DFT results

Formula	Case	Theory	Remark	Result
Ti_4 cluster on monolayer WSe2	most stable isomer lying flat on the surface	r2SCAN+rVV10	-	minimum Ti–Ti distance within the cluster 2.67 Å; minimum distance to surface Se atoms 2.38 Å; sum of the Bader charges of the cluster atoms 2.98 e; total Hirshfeld spin moment of the cluster 3.1 Bohr magnetons; E_adh, frozen free-cluster reference (positive = bound) 5.25 eV
Ti cluster with 5 atoms on Cu(100)	most stable isomer lying flat on the surface	r2SCAN+rVV10	-	minimum Ti–Ti distance within the cluster 2.58 Å; minimum distance to surface Cu atoms 2.50 Å; sum of the Bader charges of the cluster atoms 3.14 e; total Hirshfeld spin moment of the cluster 3.3 Bohr magnetons; E_adh, frozen free-cluster reference (positive = bound) 12.97 eV
a 3-atom Ti cluster on bare GaN(10-10)	lowest flat-lying form	r2SCAN+rVV10	-	minimum Ti–Ti distance within the cluster 3.39 Å; minimum distance to surface N atoms 1.95 Å; sum of the Bader charges of the cluster atoms 3.87 e; total Hirshfeld spin moment of the cluster 3.9 Bohr magnetons; E_adh, frozen free-cluster reference (positive = bound) 11.79 eV
5-atom Ti cluster on bare TiN(111), ending in Ti	most stable isomer lying flat on the surface	DFT-PBEsol	the slab's magnetism may be an artefact	minimum Ti–Ti distance within the cluster 2.70 Å; minimum distance to surface Ti atoms 2.66 Å; total Hirshfeld spin moment of the cluster 1.8 Bohr magnetons; E_adh, frozen free-cluster reference (positive = bound) 15.82 eV
Ti_2/α-cristobalite SiO2(101), F coverage 4.9 per nm²	most stable isomer lying flat on the surface	r2SCAN+rVV10	the flat form isn't level	minimum Ti–Ti distance within the cluster 2.23 Å; minimum distance to surface F atoms 1.98 Å; sum of the Bader charges of the cluster atoms 1.30 e; total Hirshfeld spin moment of the cluster 1.9 Bohr magnetons; E_adh, frozen free-cluster reference (positive = bound) 2.45 eV
Ti_6/TiC(100) (clean surface)	most stable isomer lying flat on the surface	r2SCAN+rVV10	-	minimum Ti–Ti distance within the cluster 2.57 Å; minimum distance to surface C atoms 2.07 Å; sum of the Bader charges of the cluster atoms 4.30 e; total Hirshfeld spin moment of the cluster 3.2 Bohr magnetons; E_adh, frozen free-cluster reference (positive = bound) 15.66 eV